Calculated properties

crystal & space group & case & theory & remark & result \\
\hline
Pca2_1 HfO2:(Al,Gd) with 6.25% Al and 6.25% Gd on the cation sublattice and 3.12% charge-compensating V_O on the O sublattice & - & all stresses relaxed to zero, one SQS model Hf28Al2Gd2O62, homogeneous (not domain-wall) switching with polar and spacer layers swapped & r2SCAN+rVV10 & not checked against measurements; the polar phase is strongly distorted & ferroelectric switching barrier 36.5 meV per formula unit; E_reversed − E_initial (dopants fixed in place) 28.5 meV per formula unit; c-axis spontaneous polarization, half the polarization change on switching 33.1 μC/cm2 \\
alpha-quartz GeO2 & P3121 & Si_Ge-Si_Ge associate, charge 0, C1 symmetry, local vibrational mode: the 4th highest of 16 & DFT (r2SCAN) & may lie within the host's longitudinal optical band & fraction of the mode's kinetic energy on one O atom 1.63 Å from the defect Si (4th largest among 4 such O atoms) 0.05; KE(O)/KE(mode) for O at 1.62 Å from defect Si (lower ratio of 2 such atoms) 0.03 \\
B-doped InGaZnO4 (R3m, 25% of Zn sites substituted, 3.1×10²¹ cm⁻³) & - & Ga and Zn separated into different layers, periodic neutral dopants, undoped r2SCAN lattice parameters, site sym. m & DFT (r2SCAN) & not checked against measurements; the host is distorted throughout the cell; another form is close in energy, and other methods may prefer it & average distance from B to its nearest neighbors 1.755 angstrom; distance from B to its closest neighboring atom 1.406 angstrom; longest B nearest-neighbor bond length 2.787 angstrom; displacement of the B atom from its ideal lattice site 0.59 angstrom; average first-shell distance around the replaced atom in the undoped lattice 1.987 angstrom; average relative change in lattice parameter for an unconstrained cell -0.191 % \\
hydroxylated m-HfO2(-111) with terminal and bridging OH coverages of 2.3 and 2.3 nm⁻² & - & C atom (in C3H7AlO; bonded to 3 H and C; one of 2 alike) of the adsorbed product of the step O-H* + O-AlMe(OiPr)* → (O)2Al(OiPr)* + CH4 (earlier: AlMe2(OiPr) monomer binds at O-H and loses Me as CH4), surface coverage 0.76 nm⁻² & r2SCAN on r2SCAN+rVV10 geometries & the product may have lower forms & atoms-in-molecules (AIM) charge on C in the ground state 0.06 e; Bader charge of C with the core hole (hole charge included) -1.08 e; adsorbate Bader electron gain in the core-hole state (overstates charge transfer) 0.10; spread of initial-state C 1s binding-energy shifts over like sites (maximum minus minimum) 0.16 eV \\
reaction Ir(EtCp)(chd)* → Ir(cyclo[C(CH2CH2)CHCHCHCH])(chd)* + H* on Ir(100) & - & chd: 1,3-cyclohexadiene & harmonic transition-state theory on rev-vdW-DF2 & this method missed its lab check on barriers; an adsorbate's ring lies on the surface, and has nearly left its metal & log10 of the reverse rate constant in s⁻¹ at 300 °C, per site at unit coverages -26.6 \\
an extra Re atom in amorphous Ni60Nb40 & - & relaxed from the largest voids, mean over sites & RPBE on r2SCAN geometries & the same calculation in r2SCAN missed its lab check; a learned potential made the glass; single hops understate the barrier to diffusion & Em of the easiest single hop 1.54 eV \\
bare MgO(100) surface & - & ordered monolayer of the carboxylic acid C13H26O2 (R-COOH → RCOO* + H*, R = dodecyl, H* on a surface anion) & rev-vdW-DF2 & this kind of calculation missed its lab check & surface coverage that minimizes the energy per molecule (out of 3.25, 3.79 and 4.55) 4.55 molecules/nm² \\
F(ads) on tetragonal WSi2(112) with Si termination and 4.8 O(ads) per nm² already present & - & surface cell area 1.24 nm² & RPBE//rev-vdW-DF2 & the same calculation in rev-vdW-DF2 missed its lab check on clean surfaces; the surface itself rearranges & ΔE_ads (negative for stable adsorption) -5.35 eV; weakening of adsorption relative to the clean surface (positive if weaker) -0.08 eV \\
P_Cl in free-standing monolayer BiOCl & - & - & r2SCAN+rVV10 & one charge is never the lowest in HSE06 (negative U); such values missed their lab check & double acceptor level (−1/−2) above Ev 2.13 eV; double acceptor level (−1/−2) below Ec 1.07 eV; CTL (-1/-2) w.r.t. vacuum -5.58 eV \\
a-In–Ga–Zn–O with cation ratio In:Ga:Zn = 3:1:1 & - & 11 O atoms (those within 4 Å of the defect) at an O vacancy (charge 0; the missing O was bonded to 2 In, 1 Ga and 1 Zn; nearest metals Ga at 1.4 Å, In at 2.0 Å, In at 2.2 Å, Zn at 2.6 Å and Ga at 3.2 Å) & DFT (r2SCAN) & not checked against measurements; a learned potential made the glass; it may ionize in a larger cell & mean initial-state O 1s core-level shift (CLS) in binding energy vs. the same atoms without the defect -0.05 eV \\
gas-phase ligand metathesis Ir(hfac)(CO)2 + AlCl3 → IrCl(CO)2 + Al(hfac)Cl2 & - & hfac: hexafluoroacetylacetonate & ωB97X-D3(BJ) & - & Ir–O interatomic distance for the bond that reacts in the first reactant 2.05 angstrom; Mayer bond order (MBO) of the reactive Ir–O bond in the first reactant 0.88; Ir Hirshfeld charge (first reactant) 0.10 e; Al–Cl interatomic distance for the bond undergoing reaction in the second reactant 2.07 angstrom; Mayer bond order of the second reactant's reacting aluminum–chlorine bond 1.27; Al Hirshfeld charge (reactant 2) 0.54 e \\
Si2CN4 & Aea2 & Ta_Si defect & G0W0 from r2SCAN + r2SCAN relaxation energies & spin-orbit coupling matters here, and is left out; less sure for a partly filled d or f shell; the host's gap may be too narrow; not converged with the cell's size; not checked against measurements & donor level (+1/0) above Ev 3.77 eV; acceptor ionization energy (0/−1) 4.67 eV \\
a-In–Ga–Zn–O with cation ratio In:Ga:Zn = 1:4:1 & - & O atom (bonded to 4 Ga at 1.85 to 2.26 Å), melt-quench model no. 4, without defects & DFT (r2SCAN) & such values missed their lab check; a learned potential made the glass & NQCC C_Q for ¹⁷O 2.98 MHz; quadrupolar asymmetry 0.83 \\
AlN & - & Hf_Al-Si_Al associate, charge +1, spin 1/2, about C1 symmetry, nucleus: Al with 4 N at 1.88 to 1.91 Å, 5.33 Å from the atom with the most spin & PBEsol on HSE06 geometries & sensitive to the k-mesh & quadrupole coupling constant CQ(²⁷Al) 1.67 MHz; local spin population from Voronoi analysis 0.006 electrons \\
ZnF2(110) slab & - & ligand transfer F* + Sn(acac)2 → acac* + SnF(acac), which hands acac to a top Zn atom (originally bonded to 5 F), 1.65 nm² surface cell & r2SCAN+rVV10 & not checked against measurements & pre-reaction adsorption energy, negative for a bound state -2.31 eV; reaction energy at infinite separation of both reactants and products -0.71 eV \\
wurtzite BeO & P63mc & P on Be's site, charge +1 & DFT (r2SCAN) & - & P displacement from the ideal lattice site 0.15 angstrom \\